Simulation summary

compound	symmetry	case	functional	remark	formation energy for EF in the middle of the band gap [eV]	stable charge state q at midgap EF [e]
InAl3As4	P-43m	Bi on As's site, an ordered alloy, with the pure elements as reservoirs	r2SCAN with HSE06 band edges	not checked against measurements	1.50	0.00
In4AsP3	P-43m	interstitial Ar, an ordered alloy, with the pure elements as reservoirs	r2SCAN+rVV10 with HSE06 band edges	a lower state may be missing; not checked against measurements	3.49	0.00
tetragonal BaTiO3	P4mm, no. 99	rhodium substituting for barium (RhBa), with the pure elements as reservoirs	rev-vdW-DF2 with HSE06 band edges	the perfect host is probably unstable at 0 K; not checked against measurements	7.46	1
2H-MoTe2	P63/mmc, no. 194	iodine substituting for tellurium (ITe), with the pure elements as reservoirs	r2SCAN+rVV10 with HSE06 band edges	not checked against measurements	0.75	1
LiNbO3-type LiTaO3	-	bismuth substituting for lithium (BiLi), with the pure elements as reservoirs	r2SCAN with HSE06 band edges	not checked against measurements	3.02	2
Al4Sb3As	P-43m	Ge on Al's site, an ordered alloy, with the pure elements as reservoirs	rev-vdW-DF2 with HSE06 band edges	not checked against measurements	1.00	1
tetragonal MgF2	-	selenium substituting for fluorine (SeF), with the pure elements as reservoirs	rev-vdW-DF2 with HSE06 band edges	not checked against measurements	8.36	0.00
CuAu-ordered GaAlAs2	P-4m2	Nb on Al's site, an ordered alloy, with the pure elements as reservoirs	rev-vdW-DF2 with HSE06 band edges	not checked against measurements	2.50	0.00